## H interstitial defect near the Al₂O₃–In₀.₅Ga₀.₅As(110) interface, 0.3 Å into the amorphous Al2O3 from interface 2, the lower (110) face of In0.5Ga0.5As against Al2O3, bonded to 1 As at charge +1, bonded to 1 As at charge -1
DFT-HSE06 results
remark: one site in one model; one charge is only metastable; includes a wider rearrangement of the stack; this method missed its lab check
ε(0/-1) − E_VBM, In₀.₅Ga₀.₅As: 0.95 eV
trap depth below the In₀.₅Ga₀.₅As conduction band edge, 0/-1 transition: -0.43 eV
(0/-1) charge transition level above the a-Al₂O₃ VBM: 4.24 eV
CTL (0/-1) depth below the a-Al₂O₃ CBM: 1.20 eV